Ni7Ru (Fm-3m) was studied in OFR2, where its net magnetic moment equals 0.6 μB per atom. SrMgAg2 (Pnma) was studied in r2SCAN+rVV10, where its net magnetic moment equals 0.0 μB per atom.